Computed values

crystal; theory; remark; log10 of the rate constant in cm³ molecule⁻¹ s⁻¹ (100 °C, high-pressure limit); log10 of the rate constant in cm³ molecule⁻¹ s⁻¹ (200 °C, high-pressure limit); log10 of the rate constant in cm³ molecule⁻¹ s⁻¹ (300 °C, high-pressure limit); log10 of the rate constant in cm³ molecule⁻¹ s⁻¹ (400 °C, high-pressure limit)
gas-phase reaction of RhH(PF3)3 with SiH2Cl2 giving the oxidative-addition product RhH(SiH2Cl)Cl(PF3)3; transition-state theory with Eckart tunneling on PW6B95-D3(BJ)//ωB97X-D3(BJ); "the same calculation in ωB97M-V missed its lab check on rates; may be far slower at low pressure"; -20.1; -19.3; -18.7; -18.3